First-principles data

PtTeSe (#164) was studied in r2SCAN+D3(BJ), where its N(E) within ~0.4 eV of E_F equals 0.325 states/eV per atom, its G_H equals 32.34 GPa, its isotropic Young's modulus in the Voigt–Reuss–Hill (VRH) scheme equals 80.56 GPa, its C11 equals 171.8 GPa, its C12 equals 56.67 GPa and its C13 equals 33.98 GPa.